Simulation summary

orthorhombic Nb2SnV(010) slab in Ama2, t_film = 11.0 Å by PBE → γ_surf 1.98 J m⁻²
monoclinic GeO6Te2(010) slab in P2_1/c, t_film = 13.7 Å by PBEsol+D3(BJ) (remark: doubtful: it includes the strain energy of another functional's geometry) → γ_surf 1.01 J m⁻²
wurtzite HgSe in P63mc, (11-20) surface, 6.6 Å film by PET-MAD-S 1.6+D3(BJ) (machine-learned potential) → γ_surf 0.32 J m⁻²
rhombohedral CrMnTe2(11-20) slab in R3m, t_film = 8.9 Å by PBE → γ_surf 0.27 J m⁻²
HfTiSi4 in F222, (110) surface, 8.5 Å film by PET-MAD-S 1.6 (machine-learned potential) → γ_surf 2.29 J m⁻²
pyrite PdSe2(010) slab, t_film = 6.3 Å by PBEsol → γ_surf 0.33 J m⁻²
orthorhombic CuF8Rh(100) slab in Imm2, t_film = 9.3 Å by PBEsol (remark: doubtful: it includes the strain energy of another functional's geometry) → γ_surf 0.95 J m⁻²
hexagonal Cu3Sn(0001) slab in P6_3/mmc, t_film = 8.5 Å by PBEsol → γ_surf 1.12 J m⁻²
scheelite-type O4VY(001) slab, t_film = 11.3 Å by PBEsol+U (remark: doubtful: it includes the strain energy of another functional's geometry) → γ_surf 0.77 J m⁻²
monoclinic Bi2In2Ni3(001) slab in C2/m, t_film = 10.2 Å by r2SCAN → γ_surf 0.56 J m⁻²
cubic CoCu2(111) slab in Fm-3m, t_film = 16.0 Å by PBE (remark: doubtful: the cells may differ in a second way, such as a distortion that only some of them made, so their differences needn't come from the stated change) → γ_surf 0.12 J m⁻²
rhombohedral ordered SnS0.5Se0.5(11-20) slab in R-3m, t_film = 6.2 Å by PET-OMAD-S (machine-learned potential) → γ_surf 0.58 J m⁻²
bcc Ta(110) slab, t_film = 9.3 Å by MACE-MPA-0 (machine-learned potential) → γ_surf 2.19 J m⁻² [experimental value: Ta (bcc, Im-3m): mean surface energy 2.8 J/m²]
tetragonal GeSiW(110) slab in I4mm, t_film = 11.6 Å by r2SCAN (remark: doubtful: it includes the strain energy of another functional's geometry) → γ_surf 2.13 J m⁻²
hexagonal Tl(0001) slab in P6_3/mmc, t_film = 11.1 Å by PBE → γ_surf 0.26 J m⁻² [experimental value: Tl (phase not stated): mean surface energy 0.562 J/m² (545 K, in vacuum or argon)]
B1 FRb(001) slab, t_film = 5.7 Å by SevenNet-0+D3(BJ) (machine-learned potential) → γ_surf 0.26 J m⁻²
MnP in Pnma, (100) surface, 7.7 Å film by PBEsol → γ_surf 2.91 J m⁻²
SnSiO4 in Cmmm, (010) surface, 6.5 Å film by r2SCAN → γ_surf 1.22 J m⁻²
FeB-type HfSi in Pnma, (010) surface, 5.6 Å film by PBEsol → γ_surf 2.09 J m⁻²
rhombohedral AlGaPSb(11-20) slab in R3m, t_film = 8.3 Å by PET-MAD-S 1.6+D3(BJ) (machine-learned potential) → γ_surf 0.78 J m⁻²
rutile TiO2 in P42/mnm, (100) surface, 9.2 Å film by MACE-MPA-0+D3(BJ) (machine-learned potential) → γ_surf 1.02 J m⁻² [experimental value: TiO2 (rutile, P42/mnm): mean surface energy 2.2 J/m² (anhydrous surface)]
trigonal LaO3Y(11-20) slab in P3m1, t_film = 3.8 Å by optB88-vdW (remark: doubtful: it includes the strain energy of another functional's geometry) → γ_surf 1.24 J m⁻²
orthorhombic CoSiTi(001) slab in Pnma, t_film = 3.4 Å by MACE-MPA-0 (machine-learned potential) → γ_surf 2.47 J m⁻²
NbMo in I41/amd, (110) surface, 9.0 Å film by PBE (remark: doubtful: it includes the strain energy of another functional's geometry) → γ_surf 2.59 J m⁻²
beta-N4Si3(0001) slab, t_film = 5.9 Å by r2SCAN+D3(BJ) (remark: doubtful: it includes the strain energy of another functional's geometry) → γ_surf 3.10 J m⁻² [experimental value: N4Si3 (phase not stated): mean surface energy 1.8 J/m² (powder, clean, not oxidised)]
monoclinic ordered In0.5Ga0.5N(010) slab in Cm, t_film = 8.4 Å by vdW-DF2 (remark: doubtful: it includes the strain energy of another functional's geometry) → γ_surf 1.37 J m⁻²
InAlO3 in R3m, (11-20) surface, 9.7 Å film by PBE+D3 (remark: doubtful: it includes the strain energy of another functional's geometry) → γ_surf 1.46 J m⁻²
wurtzite AlP(11-20) slab in P6_3mc, t_film = 7.8 Å by SevenNet-l3i5 (machine-learned potential) → γ_surf 0.83 J m⁻²
trigonal CSi3(11-20) slab in P3m1, t_film = 8.5 Å by r2SCAN → γ_surf 0.87 J m⁻²
trigonal ordered Cd0.5Zn0.5Se(11-20) slab in P3m1, t_film = 4.1 Å by PBE (remark: doubtful: it includes the strain energy of another functional's geometry) → γ_surf 0.23 J m⁻²
zinc-blende SZn(110) slab in F-43m, t_film = 15.4 Å by PET-OMAD-S (machine-learned potential) → γ_surf 0.51 J m⁻²
cubic GeZr(001) slab in Fm-3m, t_film = 21.6 Å by PBEsol → γ_surf 1.07 J m⁻²